DFT results

Ni4 Sb4 Ti3 (I-42m); r2SCAN; u_rms of Ti along c at 298 K 0.067 Å; rms displacement of Ti perpendicular to c at 298 K 0.066 Å; u_rms of Ni along c at 298 K 0.070 Å; rms displacement of Ni perpendicular to c at 298 K 0.069 Å; u_rms of Sb along c at 298 K 0.068 Å; rms displacement of Sb perpendicular to c at 298 K 0.068 Å
Cr1 Mg1 O8 P2 Sr1 (P-1); r²SCAN+U; rms displacement u_rms of O along [100] at T = 298 K 0.094 Å; u_rms(O) along b at 298 K 0.087 Å; u_rms of O along c at 298 K 0.097 Å
S1 Ta6 (C2/c); r2SCAN; rms displacement u_rms of Ta along [100] at T = 298 K 0.060 Å; u_rms(Ta) along b at 298 K 0.064 Å; u_rms of Ta along c at 298 K 0.060 Å; rms displacement u_rms of S along [100] at T = 298 K 0.066 Å; u_rms(S) along b at 298 K 0.077 Å; u_rms of S along c at 298 K 0.062 Å
S4 V3 (C2/m); r2SCAN; rms displacement u_rms of V along [100] at T = 298 K 0.071 Å; u_rms(V) along b at 298 K 0.080 Å; u_rms of V along c at 298 K 0.073 Å; rms displacement u_rms of S along [100] at T = 298 K 0.073 Å; u_rms(S) along b at 298 K 0.073 Å; u_rms of S along c at 298 K 0.072 Å
Ag1 Cu1 F3 (P-1); r2SCAN; rms displacement u_rms of Ag along [100] at T = 298 K 0.146 Å; u_rms(Ag) along b at 298 K 0.141 Å; u_rms of Ag along c at 298 K 0.142 Å; rms displacement u_rms of Cu along [100] at T = 298 K 0.099 Å; u_rms(Cu) along b at 298 K 0.100 Å; u_rms of Cu along c at 298 K 0.107 Å
6H-perovskite Ba3ZnIr2O9; r2SCAN; u_rms of Ba along c at 298 K 0.089 Å; rms displacement of Ba perpendicular to c at 298 K 0.083 Å; u_rms of Zn along c at 298 K 0.080 Å; rms displacement of Zn perpendicular to c at 298 K 0.080 Å; u_rms of Ir along c at 298 K 0.060 Å; rms displacement of Ir perpendicular to c at 298 K 0.062 Å
Fe6 Ge5 (C2/m); r2SCAN; rms displacement u_rms of Fe along [100] at T = 298 K 0.081 Å; u_rms(Fe) along b at 298 K 0.076 Å; u_rms of Fe along c at 298 K 0.082 Å; rms displacement u_rms of Ge along [100] at T = 298 K 0.083 Å; u_rms(Ge) along b at 298 K 0.076 Å; u_rms of Ge along c at 298 K 0.082 Å
Ca3 O12 Si3 V2 (P-1); r²SCAN+U; rms displacement u_rms of Ca along [100] at T = 298 K 0.074 Å; u_rms(Ca) along b at 298 K 0.074 Å; u_rms of Ca along c at 298 K 0.074 Å; rms displacement u_rms of V along [100] at T = 298 K 0.058 Å; u_rms(V) along b at 298 K 0.057 Å; u_rms of V along c at 298 K 0.057 Å
Li2Ta4O11 (R-3c); r2SCAN; u_rms of Li along c at 298 K 0.111 Å; rms displacement of Li perpendicular to c at 298 K 0.180 Å; u_rms of Ta along c at 298 K 0.062 Å; rms displacement of Ta perpendicular to c at 298 K 0.064 Å; u_rms of O along c at 298 K 0.081 Å; rms displacement of O perpendicular to c at 298 K 0.082 Å
Cs2 Pt3 S4 (Fmmm); r²SCAN+rVV10; rms displacement u_rms of Cs along [100] at T = 298 K 0.151 Å; u_rms(Cs) along b at 298 K 0.147 Å; u_rms of Cs along c at 298 K 0.159 Å; rms displacement u_rms of Pt along [100] at T = 298 K 0.111 Å; u_rms(Pt) along b at 298 K 0.097 Å; u_rms of Pt along c at 298 K 0.148 Å
B6 Ba7 Ge1 O18 (R-3); r2SCAN; u_rms of O along c at 298 K 0.100 Å; rms displacement of O perpendicular to c at 298 K 0.106 Å
BaCoV2O8 (P-3); r²SCAN+U; u_rms of O along c at 298 K 0.105 Å; rms displacement of O perpendicular to c at 298 K 0.099 Å
LiNbO3-type MgTiO3; r2SCAN; u_rms of Mg along c at 298 K 0.073 Å; rms displacement of Mg perpendicular to c at 298 K 0.070 Å; u_rms of Ti along c at 298 K 0.057 Å; rms displacement of Ti perpendicular to c at 298 K 0.059 Å; u_rms of O along c at 298 K 0.072 Å; rms displacement of O perpendicular to c at 298 K 0.069 Å
La2WO6 (Pmn21); r2SCAN; rms displacement u_rms of La along [100] at T = 298 K 0.074 Å; u_rms(La) along b at 298 K 0.085 Å; u_rms of La along c at 298 K 0.080 Å; rms displacement u_rms of W along [100] at T = 298 K 0.066 Å; u_rms(W) along b at 298 K 0.072 Å; u_rms of W along c at 298 K 0.064 Å
B2 In2 Mg1 O6 (P-1); r2SCAN; rms displacement u_rms of B along [100] at T = 298 K 0.074 Å; u_rms(B) along b at 298 K 0.084 Å; u_rms of B along c at 298 K 0.091 Å; rms displacement u_rms of O along [100] at T = 298 K 0.081 Å; u_rms(O) along b at 298 K 0.088 Å; u_rms of O along c at 298 K 0.110 Å
stannite Cu2CdGeSe4; r2SCAN; u_rms of Cu along c at 298 K 0.143 Å; rms displacement of Cu perpendicular to c at 298 K 0.134 Å; u_rms of Cd along c at 298 K 0.139 Å; rms displacement of Cd perpendicular to c at 298 K 0.125 Å; u_rms of Ge along c at 298 K 0.093 Å; rms displacement of Ge perpendicular to c at 298 K 0.095 Å
Ba1 La1 Mn1 Nb1 O6 (P1); r²SCAN+U; rms displacement u_rms of Ba along [100] at T = 298 K 0.079 Å; u_rms(Ba) along b at 298 K 0.079 Å; u_rms of Ba along c at 298 K 0.080 Å; rms displacement u_rms of La along [100] at T = 298 K 0.083 Å; u_rms(La) along b at 298 K 0.086 Å; u_rms of La along c at 298 K 0.087 Å
olivine Fe2GeS4; r2SCAN; rms displacement u_rms of S along [100] at T = 298 K 0.093 Å; u_rms(S) along b at 298 K 0.095 Å; u_rms of S along c at 298 K 0.087 Å
Ba3MnSn2O9 (P-3m1); r²SCAN+U; u_rms of O along c at 298 K 0.081 Å; rms displacement of O perpendicular to c at 298 K 0.081 Å
Li4 P2 Sr1 (R-3m); r2SCAN; u_rms of Li along c at 298 K 0.139 Å; rms displacement of Li perpendicular to c at 298 K 0.121 Å; u_rms of Sr along c at 298 K 0.092 Å; rms displacement of Sr perpendicular to c at 298 K 0.101 Å; u_rms of P along c at 298 K 0.098 Å; rms displacement of P perpendicular to c at 298 K 0.086 Å
Al1 F2 Na5 O8 P2 (P-3); r2SCAN; u_rms of O along c at 298 K 0.100 Å; rms displacement of O perpendicular to c at 298 K 0.105 Å; u_rms of F along c at 298 K 0.089 Å; rms displacement of F perpendicular to c at 298 K 0.094 Å
β-NaFeO2-type CdGeN2; r2SCAN; rms displacement u_rms of N along [100] at T = 298 K 0.073 Å; u_rms(N) along b at 298 K 0.069 Å; u_rms of N along c at 298 K 0.071 Å
Cu1 F6 Ru1 (P-1); r2SCAN; rms displacement u_rms of F along [100] at T = 298 K 0.115 Å; u_rms(F) along b at 298 K 0.115 Å; u_rms of F along c at 298 K 0.117 Å
Na2Cu(OH)4 (Pna21); r2SCAN; rms displacement u_rms of O along [100] at T = 298 K 0.122 Å; u_rms(O) along b at 298 K 0.125 Å; u_rms of O along c at 298 K 0.101 Å; rms displacement u_rms of H along [100] at T = 298 K 0.182 Å; u_rms(H) along b at 298 K 0.187 Å; u_rms of H along c at 298 K 0.147 Å